Computed values

Compound	Symmetry	System	Method	Remark	Result
GeSiN2O	P21	-	PBEsol	-	average nearest-neighbor distance around Si (CN = 4) 1.708 Å
YOCl	P4/nmm, No. 129	(101) surface plane, film 13.2 angstroms in thickness	PBE	doubtful: it includes the strain energy of another functional's geometry	surface energy σ 0.63 J m⁻²